Al5As3InP3 [P3m1]; GGA-PBEsol; transverse acoustic velocity vT in polycrystalline form 3.352 km/s; Debye temperature from elastic constants 394.4 K
LaLuO3 [P63/mmc]; r²SCAN (remark: doubtful); hole effective mass (harmonic mean over directions) 2.658 mₑ
CGe2Pb3 [I-4m2]; DFT-LDA; lowest optical phonon frequency at Γ (imaginary shown as negative) 32.60 cm^-1
AlSScSe3Zn [P1]; r²SCAN; density ρ 3.762 g cm⁻³; average nearest-neighbor distance ⟨dNN⟩ 2.359 Å; unit-cell edge length a 5.768 Å; cell parameter along the b axis 5.834 Å; c lattice constant 6.701 Å; mean bond length between the Al site and its 4 nearest neighbours 2.359 Å
GeSSeSn [Cm]; GGA-PBEsol; compression modulus 34 GPa
Na6OTe2 [P-3m1]; r2SCAN+D3(BJ)-ATM; calculated lowest direct band-gap energy E_dir 2.121 eV
C4GeSi4Sn [Cm]; DFT-LDA; mean density of states in a window of roughly ±0.2 eV centred on EF 0.087 states/eV per atom
BrSbZn2 [I-42d]; r2SCAN+rVV10; calculated energy band gap 1.44 eV